Relaxed structures from a DFT study of MoO2I adsorbed on Mo(111)

They can include metastable forms and reference structures, such as a clean host or a free molecule. Learned potentials proposed many of the starting structures, and made any amorphous part.

A slab (IMo85O2), relaxed in rev-vdW-DF2 with the first 42 atoms held:
88
Lattice="11.7814 0 0 -5.8907 10.203 0 0 0 25" pbc="T T F"
Mo 9.257 0.486 6
Mo 1.683 1.943 6
Mo 5.891 3.401 6
Mo -1.683 4.859 6
Mo 2.525 6.316 6
Mo 6.732 7.774 6
Mo -0.841 9.231 6
Mo 6.732 0.972 6.909
Mo -0.841 2.429 6.909
Mo 3.366 3.887 6.909
Mo 7.574 5.344 6.909
Mo 0 6.802 6.909
Mo 4.208 8.26 6.909
Mo -3.366 9.717 6.909
Mo 0 0 7.818
Mo 4.208 1.458 7.818
Mo 8.415 2.915 7.818
Mo 0.842 4.373 7.818
Mo 5.049 5.83 7.818
Mo -2.525 7.288 7.818
Mo 1.683 8.745 7.818
Mo 9.257 0.486 8.727
Mo 1.683 1.943 8.727
Mo 5.891 3.401 8.727
Mo -1.683 4.859 8.727
Mo 2.525 6.316 8.727
Mo 6.732 7.774 8.727
Mo -0.841 9.231 8.727
Mo 6.732 0.972 9.636
Mo -0.841 2.429 9.636
Mo 3.366 3.887 9.636
Mo 7.574 5.344 9.636
Mo 0 6.802 9.636
Mo 4.208 8.26 9.636
Mo -3.366 9.717 9.636
Mo 0 0 10.545
Mo 4.208 1.458 10.545
Mo 8.415 2.915 10.545
Mo 0.842 4.373 10.545
Mo 5.049 5.83 10.545
Mo -2.525 7.288 10.545
Mo 1.683 8.745 10.545
Mo -0.841 9.239 11.448
Mo 9.257 0.48 11.465
Mo 1.686 1.94 11.476
Mo 5.891 3.396 11.462
Mo -1.681 4.85 11.466
Mo 2.52 6.319 11.471
Mo 6.724 7.78 11.465
Mo 6.725 0.964 12.392
Mo -0.837 2.427 12.393
Mo 3.364 3.883 12.39
Mo 7.565 5.339 12.383
Mo -0.018 6.798 12.366
Mo 4.211 8.262 12.388
Mo -3.368 9.697 12.394
Mo 0.021 0.001 13.31
Mo 4.195 1.446 13.311
Mo 8.412 2.89 13.293
Mo 0.83 4.383 13.298
Mo 5.045 5.828 13.285
Mo -2.537 7.282 13.26
Mo 1.66 8.74 13.309
Mo 2.514 6.339 14.213
Mo -0.857 9.198 14.23
Mo 9.259 0.472 14.258
Mo 1.692 1.947 14.254
Mo 5.897 3.411 14.252
Mo -1.718 4.878 14.259
Mo 6.768 7.772 14.282
Mo -0.828 2.441 15.018
Mo 3.355 3.922 15.01
Mo 7.546 5.309 15.006
Mo 4.215 8.253 15.008
Mo 6.734 0.966 15.075
Mo -0.031 6.763 15.063
Mo -3.382 9.708 15.15
Mo 5.034 5.836 15.738
Mo 11.716 0.023 15.77
Mo 4.244 1.524 15.8
Mo 8.423 2.88 15.757
Mo 0.842 4.369 15.779
Mo 1.731 8.819 15.838
Mo -2.645 7.167 15.947
Mo -0.952 9.044 16.79
O 3.43 0.1 16.968
O -2.229 7.688 17.663
I 0.885 6.964 17.789

A slab (IMo85O2), relaxed in rev-vdW-DF2 with the first 42 atoms held:
88
Lattice="11.7814 0 0 -5.8907 10.203 0 0 0 25" pbc="T T F"
Mo 9.257 0.486 6
Mo 1.683 1.943 6
Mo 5.891 3.401 6
Mo -1.683 4.859 6
Mo 2.525 6.316 6
Mo 6.732 7.774 6
Mo -0.841 9.231 6
Mo 6.732 0.972 6.909
Mo -0.841 2.429 6.909
Mo 3.366 3.887 6.909
Mo 7.574 5.344 6.909
Mo 0 6.802 6.909
Mo 4.208 8.26 6.909
Mo -3.366 9.717 6.909
Mo 0 0 7.818
Mo 4.208 1.458 7.818
Mo 8.415 2.915 7.818
Mo 0.842 4.373 7.818
Mo 5.049 5.83 7.818
Mo -2.525 7.288 7.818
Mo 1.683 8.745 7.818
Mo 9.257 0.486 8.727
Mo 1.683 1.943 8.727
Mo 5.891 3.401 8.727
Mo -1.683 4.859 8.727
Mo 2.525 6.316 8.727
Mo 6.732 7.774 8.727
Mo -0.841 9.231 8.727
Mo 6.732 0.972 9.636
Mo -0.841 2.429 9.636
Mo 3.366 3.887 9.636
Mo 7.574 5.344 9.636
Mo 0 6.802 9.636
Mo 4.208 8.26 9.636
Mo -3.366 9.717 9.636
Mo 0 0 10.545
Mo 4.208 1.458 10.545
Mo 8.415 2.915 10.545
Mo 0.842 4.373 10.545
Mo 5.049 5.83 10.545
Mo -2.525 7.288 10.545
Mo 1.683 8.745 10.545
Mo 9.258 0.488 11.447
Mo 1.677 1.94 11.471
Mo 5.887 3.402 11.465
Mo -1.677 4.858 11.466
Mo 2.523 6.321 11.466
Mo 6.723 7.782 11.464
Mo -0.836 9.234 11.472
Mo 6.73 0.983 12.398
Mo -0.854 2.433 12.4
Mo 3.369 3.873 12.386
Mo 7.571 5.344 12.376
Mo 0.001 6.793 12.393
Mo 4.207 8.259 12.392
Mo -3.361 9.709 12.392
Mo 11.77 0.015 13.305
Mo 4.224 1.453 13.303
Mo 8.412 2.915 13.265
Mo 0.835 4.352 13.298
Mo 5.031 5.833 13.289
Mo -2.529 7.282 13.286
Mo 1.675 8.757 13.303
Mo 9.244 0.507 14.22
Mo 2.512 6.278 14.246
Mo 6.742 7.753 14.249
Mo -0.836 9.229 14.248
Mo 1.68 1.92 14.252
Mo 5.932 3.383 14.274
Mo -1.704 4.811 14.264
Mo 3.365 3.866 15.006
Mo 7.549 5.385 15.007
Mo -0.011 6.778 15.003
Mo -3.353 9.692 15.012
Mo 4.201 8.242 15.062
Mo 6.684 0.97 15.156
Mo -0.811 2.455 15.153
Mo -2.533 7.287 15.74
Mo 4.154 1.481 15.773
Mo 0.887 4.407 15.774
Mo 5.017 5.824 15.754
Mo 1.702 8.677 15.809
Mo 5.904 10.139 15.809
Mo 8.343 3.096 15.869
Mo 9.198 0.645 16.709
O 7.295 0.076 16.994
O -0.742 1.379 16.997
I 8.44 2.81 18.569

A slab (IMo85O2), relaxed in rev-vdW-DF2 with the first 42 atoms held:
88
Lattice="11.7814 0 0 -5.8907 10.203 0 0 0 25" pbc="T T F"
Mo 9.257 0.486 6
Mo 1.683 1.943 6
Mo 5.891 3.401 6
Mo -1.683 4.859 6
Mo 2.525 6.316 6
Mo 6.732 7.774 6
Mo -0.841 9.231 6
Mo 6.732 0.972 6.909
Mo -0.841 2.429 6.909
Mo 3.366 3.887 6.909
Mo 7.574 5.344 6.909
Mo 0 6.802 6.909
Mo 4.208 8.26 6.909
Mo -3.366 9.717 6.909
Mo 0 0 7.818
Mo 4.208 1.458 7.818
Mo 8.415 2.915 7.818
Mo 0.842 4.373 7.818
Mo 5.049 5.83 7.818
Mo -2.525 7.288 7.818
Mo 1.683 8.745 7.818
Mo 9.257 0.486 8.727
Mo 1.683 1.943 8.727
Mo 5.891 3.401 8.727
Mo -1.683 4.859 8.727
Mo 2.525 6.316 8.727
Mo 6.732 7.774 8.727
Mo -0.841 9.231 8.727
Mo 6.732 0.972 9.636
Mo -0.841 2.429 9.636
Mo 3.366 3.887 9.636
Mo 7.574 5.344 9.636
Mo 0 6.802 9.636
Mo 4.208 8.26 9.636
Mo -3.366 9.717 9.636
Mo 0 0 10.545
Mo 4.208 1.458 10.545
Mo 8.415 2.915 10.545
Mo 0.842 4.373 10.545
Mo 5.049 5.83 10.545
Mo -2.525 7.288 10.545
Mo 1.683 8.745 10.545
Mo 6.725 7.771 11.45
Mo 9.253 0.485 11.469
Mo 1.685 1.944 11.461
Mo 5.891 3.408 11.466
Mo -1.687 4.856 11.469
Mo 2.528 6.321 11.472
Mo -0.837 9.229 11.466
Mo 6.739 0.959 12.393
Mo -0.845 2.426 12.389
Mo 3.369 3.883 12.391
Mo 7.575 5.339 12.4
Mo 0.004 6.795 12.395
Mo 4.203 8.269 12.399
Mo -3.371 9.708 12.395
Mo 4.206 1.438 13.279
Mo 8.405 2.918 13.295
Mo 0.834 4.369 13.292
Mo 5.045 5.851 13.301
Mo -2.526 7.283 13.269
Mo 1.698 8.743 13.31
Mo 5.878 10.191 13.264
Mo 1.665 1.93 14.232
Mo 6.748 7.781 14.229
Mo 9.302 0.475 14.284
Mo 5.876 3.366 14.252
Mo -1.682 4.883 14.269
Mo 2.534 6.308 14.251
Mo -0.847 9.183 14.261
Mo 6.732 0.956 15.008
Mo -0.859 2.459 15.016
Mo 3.353 3.86 15.002
Mo 0.011 6.783 15.022
Mo -3.357 9.728 15.026
Mo 7.575 5.329 15.055
Mo 4.163 8.28 15.159
Mo 4.202 1.443 15.736
Mo 0.828 4.364 15.746
Mo 8.38 2.901 15.75
Mo 5.055 5.758 15.787
Mo 1.633 8.77 15.776
Mo 0.047 0.11 15.881
Mo -2.534 7.3 15.901
Mo 6.681 7.856 16.814
O 4.762 7.369 16.981
O -3.382 7.625 17.608
I -5.796 10.059 18.595

A slab (IMo85O2), relaxed in rev-vdW-DF2 with the first 42 atoms held:
88
Lattice="11.7814 0 0 -5.8907 10.203 0 0 0 25" pbc="T T F"
Mo 9.257 0.486 6
Mo 1.683 1.943 6
Mo 5.891 3.401 6
Mo -1.683 4.859 6
Mo 2.525 6.316 6
Mo 6.732 7.774 6
Mo -0.841 9.231 6
Mo 6.732 0.972 6.909
Mo -0.841 2.429 6.909
Mo 3.366 3.887 6.909
Mo 7.574 5.344 6.909
Mo 0 6.802 6.909
Mo 4.208 8.26 6.909
Mo -3.366 9.717 6.909
Mo 0 0 7.818
Mo 4.208 1.458 7.818
Mo 8.415 2.915 7.818
Mo 0.842 4.373 7.818
Mo 5.049 5.83 7.818
Mo -2.525 7.288 7.818
Mo 1.683 8.745 7.818
Mo 9.257 0.486 8.727
Mo 1.683 1.943 8.727
Mo 5.891 3.401 8.727
Mo -1.683 4.859 8.727
Mo 2.525 6.316 8.727
Mo 6.732 7.774 8.727
Mo -0.841 9.231 8.727
Mo 6.732 0.972 9.636
Mo -0.841 2.429 9.636
Mo 3.366 3.887 9.636
Mo 7.574 5.344 9.636
Mo 0 6.802 9.636
Mo 4.208 8.26 9.636
Mo -3.366 9.717 9.636
Mo 0 0 10.545
Mo 4.208 1.458 10.545
Mo 8.415 2.915 10.545
Mo 0.842 4.373 10.545
Mo 5.049 5.83 10.545
Mo -2.525 7.288 10.545
Mo 1.683 8.745 10.545
Mo -0.846 9.232 11.45
Mo 9.258 0.486 11.463
Mo 1.681 1.941 11.469
Mo 5.895 3.403 11.468
Mo -1.682 4.857 11.464
Mo 2.525 6.313 11.466
Mo 6.73 7.778 11.469
Mo 6.729 0.96 12.404
Mo -0.844 2.425 12.397
Mo 3.359 3.883 12.394
Mo 7.565 5.341 12.397
Mo -0.004 6.804 12.407
Mo 4.206 8.256 12.393
Mo -3.368 9.712 12.402
Mo 1.674 8.744 13.25
Mo 0.004 0.003 13.294
Mo 4.203 1.454 13.261
Mo 8.402 2.908 13.29
Mo 0.827 4.378 13.29
Mo 5.038 5.825 13.293
Mo -2.531 7.288 13.26
Mo 9.246 0.458 14.253
Mo 1.696 1.957 14.278
Mo 5.845 3.369 14.262
Mo -1.724 4.883 14.257
Mo 2.507 6.345 14.264
Mo 6.729 7.759 14.275
Mo -0.863 9.229 14.26
Mo 6.762 0.965 15.038
Mo -0.86 2.426 15.007
Mo 3.345 3.904 15.015
Mo 7.547 5.324 15.012
Mo 0.014 6.785 15.043
Mo 4.226 8.254 15.02
Mo -3.383 9.717 15.046
Mo 11.771 0.009 15.746
Mo 8.422 2.897 15.744
Mo 0.821 4.367 15.742
Mo 5.034 5.827 15.74
Mo 4.194 1.488 15.859
Mo -2.546 7.247 15.864
Mo 1.675 8.739 15.89
Mo -0.837 9.226 16.927
O 4.82 0.783 17.557
O -1.727 7.691 17.567
I 1.463 8.752 18.613

A slab (IMo85O2), relaxed in rev-vdW-DF2 with the first 42 atoms held:
88
Lattice="11.7814 0 0 -5.8907 10.203 0 0 0 25" pbc="T T F"
Mo 9.257 0.486 6
Mo 1.683 1.943 6
Mo 5.891 3.401 6
Mo -1.683 4.859 6
Mo 2.525 6.316 6
Mo 6.732 7.774 6
Mo -0.841 9.231 6
Mo 6.732 0.972 6.909
Mo -0.841 2.429 6.909
Mo 3.366 3.887 6.909
Mo 7.574 5.344 6.909
Mo 0 6.802 6.909
Mo 4.208 8.26 6.909
Mo -3.366 9.717 6.909
Mo 0 0 7.818
Mo 4.208 1.458 7.818
Mo 8.415 2.915 7.818
Mo 0.842 4.373 7.818
Mo 5.049 5.83 7.818
Mo -2.525 7.288 7.818
Mo 1.683 8.745 7.818
Mo 9.257 0.486 8.727
Mo 1.683 1.943 8.727
Mo 5.891 3.401 8.727
Mo -1.683 4.859 8.727
Mo 2.525 6.316 8.727
Mo 6.732 7.774 8.727
Mo -0.841 9.231 8.727
Mo 6.732 0.972 9.636
Mo -0.841 2.429 9.636
Mo 3.366 3.887 9.636
Mo 7.574 5.344 9.636
Mo 0 6.802 9.636
Mo 4.208 8.26 9.636
Mo -3.366 9.717 9.636
Mo 0 0 10.545
Mo 4.208 1.458 10.545
Mo 8.415 2.915 10.545
Mo 0.842 4.373 10.545
Mo 5.049 5.83 10.545
Mo -2.525 7.288 10.545
Mo 1.683 8.745 10.545
Mo -1.683 4.848 11.45
Mo 9.255 0.494 11.472
Mo 1.674 1.946 11.47
Mo 5.897 3.402 11.464
Mo 2.523 6.311 11.465
Mo 6.726 7.779 11.468
Mo -0.838 9.228 11.462
Mo 6.734 0.962 12.387
Mo -0.855 2.417 12.416
Mo 3.369 3.885 12.384
Mo 7.573 5.357 12.388
Mo -0.009 6.793 12.399
Mo 4.211 8.263 12.388
Mo -3.368 9.714 12.38
Mo 11.765 0.018 13.31
Mo 4.204 1.452 13.289
Mo 8.409 2.93 13.314
Mo 0.832 4.35 13.3
Mo 5.063 5.837 13.294
Mo -2.541 7.284 13.271
Mo 1.677 8.726 13.284
Mo 5.899 3.405 14.226
Mo -1.711 4.868 14.23
Mo -0.859 9.221 14.242
Mo 9.242 0.491 14.291
Mo 1.689 1.937 14.251
Mo 2.546 6.32 14.253
Mo 6.768 7.774 14.274
Mo 6.699 0.934 15.003
Mo 3.399 3.878 14.997
Mo 4.215 8.257 15.015
Mo -3.363 9.734 15.022
Mo 7.519 5.399 15.139
Mo -0.001 6.792 15.055
Mo -0.829 2.392 15.165
Mo 4.206 1.448 15.747
Mo 1.685 8.72 15.743
Mo 8.298 2.86 15.82
Mo 0.944 4.42 15.784
Mo 4.978 5.863 15.771
Mo 5.88 10.153 15.774
Mo -2.487 7.419 15.866
Mo -1.833 4.712 16.752
O -0.371 3.481 17.034
O 7.968 4.548 16.988
I -2.138 6.926 18.561

A slab (IMo85O2), relaxed in rev-vdW-DF2 with the first 42 atoms held:
88
Lattice="11.7814 0 0 -5.8907 10.203 0 0 0 25" pbc="T T F"
Mo 9.257 0.486 6
Mo 1.683 1.943 6
Mo 5.891 3.401 6
Mo -1.683 4.859 6
Mo 2.525 6.316 6
Mo 6.732 7.774 6
Mo -0.841 9.231 6
Mo 6.732 0.972 6.909
Mo -0.841 2.429 6.909
Mo 3.366 3.887 6.909
Mo 7.574 5.344 6.909
Mo 0 6.802 6.909
Mo 4.208 8.26 6.909
Mo -3.366 9.717 6.909
Mo 0 0 7.818
Mo 4.208 1.458 7.818
Mo 8.415 2.915 7.818
Mo 0.842 4.373 7.818
Mo 5.049 5.83 7.818
Mo -2.525 7.288 7.818
Mo 1.683 8.745 7.818
Mo 9.257 0.486 8.727
Mo 1.683 1.943 8.727
Mo 5.891 3.401 8.727
Mo -1.683 4.859 8.727
Mo 2.525 6.316 8.727
Mo 6.732 7.774 8.727
Mo -0.841 9.231 8.727
Mo 6.732 0.972 9.636
Mo -0.841 2.429 9.636
Mo 3.366 3.887 9.636
Mo 7.574 5.344 9.636
Mo 0 6.802 9.636
Mo 4.208 8.26 9.636
Mo -3.366 9.717 9.636
Mo 0 0 10.545
Mo 4.208 1.458 10.545
Mo 8.415 2.915 10.545
Mo 0.842 4.373 10.545
Mo 5.049 5.83 10.545
Mo -2.525 7.288 10.545
Mo 1.683 8.745 10.545
Mo 5.898 3.399 11.442
Mo 9.25 0.489 11.471
Mo 1.689 1.944 11.463
Mo -1.686 4.856 11.465
Mo 2.53 6.318 11.466
Mo 6.736 7.77 11.472
Mo -0.838 9.234 11.476
Mo 6.737 0.966 12.406
Mo -0.836 2.427 12.379
Mo 3.373 3.885 12.365
Mo 7.582 5.34 12.398
Mo -0.008 6.792 12.386
Mo 4.2 8.265 12.389
Mo -3.37 9.716 12.383
Mo 4.22 1.456 13.313
Mo 8.404 2.914 13.304
Mo 0.857 4.381 13.289
Mo 5.059 5.827 13.304
Mo -2.534 7.277 13.305
Mo 1.662 8.745 13.305
Mo 5.877 10.199 13.292
Mo 1.651 1.943 14.2
Mo 5.903 3.391 14.188
Mo 2.506 6.323 14.239
Mo 6.722 7.763 14.244
Mo 9.219 0.519 14.291
Mo -1.711 4.829 14.278
Mo -0.861 9.247 14.256
Mo -0.769 2.424 15.012
Mo -0.018 6.787 15.014
Mo 4.181 8.265 15.007
Mo -3.4 9.723 15.011
Mo 3.352 3.904 15.067
Mo 6.71 0.859 15.178
Mo 7.608 5.426 15.153
Mo 5.883 10.195 15.744
Mo 4.133 1.447 15.839
Mo 8.535 2.894 15.799
Mo 0.822 4.368 15.798
Mo 5.023 5.874 15.81
Mo -2.479 7.323 15.778
Mo 1.686 8.66 15.785
Mo 6.129 3.35 16.649
O 5.847 1.423 17.017
O 6.563 5.249 17.016
I 2.751 3.342 17.793

A slab (IMo85O2), relaxed in rev-vdW-DF2 with the first 42 atoms held:
88
Lattice="11.7814 0 0 -5.8907 10.203 0 0 0 25" pbc="T T F"
Mo 9.257 0.486 6
Mo 1.683 1.943 6
Mo 5.891 3.401 6
Mo -1.683 4.859 6
Mo 2.525 6.316 6
Mo 6.732 7.774 6
Mo -0.841 9.231 6
Mo 6.732 0.972 6.909
Mo -0.841 2.429 6.909
Mo 3.366 3.887 6.909
Mo 7.574 5.344 6.909
Mo 0 6.802 6.909
Mo 4.208 8.26 6.909
Mo -3.366 9.717 6.909
Mo 0 0 7.818
Mo 4.208 1.458 7.818
Mo 8.415 2.915 7.818
Mo 0.842 4.373 7.818
Mo 5.049 5.83 7.818
Mo -2.525 7.288 7.818
Mo 1.683 8.745 7.818
Mo 9.257 0.486 8.727
Mo 1.683 1.943 8.727
Mo 5.891 3.401 8.727
Mo -1.683 4.859 8.727
Mo 2.525 6.316 8.727
Mo 6.732 7.774 8.727
Mo -0.841 9.231 8.727
Mo 6.732 0.972 9.636
Mo -0.841 2.429 9.636
Mo 3.366 3.887 9.636
Mo 7.574 5.344 9.636
Mo 0 6.802 9.636
Mo 4.208 8.26 9.636
Mo -3.366 9.717 9.636
Mo 0 0 10.545
Mo 4.208 1.458 10.545
Mo 8.415 2.915 10.545
Mo 0.842 4.373 10.545
Mo 5.049 5.83 10.545
Mo -2.525 7.288 10.545
Mo 1.683 8.745 10.545
Mo 9.262 0.487 11.468
Mo 1.689 1.938 11.476
Mo 5.889 3.402 11.468
Mo -1.685 4.863 11.467
Mo 2.52 6.314 11.469
Mo 6.737 7.783 11.452
Mo -0.853 9.233 11.465
Mo 6.724 0.967 12.376
Mo -0.835 2.425 12.388
Mo 3.36 3.878 12.398
Mo 7.575 5.342 12.399
Mo 0.009 6.792 12.39
Mo 4.211 8.248 12.376
Mo -3.376 9.724 12.407
Mo 4.2 1.45 13.31
Mo 8.396 2.922 13.287
Mo 0.842 4.362 13.301
Mo 5.034 5.834 13.276
Mo -2.531 7.304 13.3
Mo 1.684 8.741 13.282
Mo -5.881 10.186 13.32
Mo 9.256 0.495 14.179
Mo 6.72 7.753 14.209
Mo -0.84 9.21 14.238
Mo 1.66 1.888 14.302
Mo 5.856 3.426 14.254
Mo -1.672 4.83 14.252
Mo 2.536 6.305 14.258
Mo 6.729 0.962 14.991
Mo -0.871 2.44 15.016
Mo 3.352 3.879 15.027
Mo 0.031 6.79 15.016
Mo 7.572 5.319 15.051
Mo 4.158 8.253 15.062
Mo -3.318 9.765 15.155
Mo 0.83 4.36 15.747
Mo 4.26 1.493 15.782
Mo 8.395 2.913 15.753
Mo -2.456 7.227 15.777
Mo 1.666 8.796 15.786
Mo 5.029 5.825 15.899
Mo 5.791 10.193 15.872
Mo 6.765 7.826 16.747
O -3.27 8.673 17.006
O 5.542 6.649 17.598
I 3.635 9.589 17.712
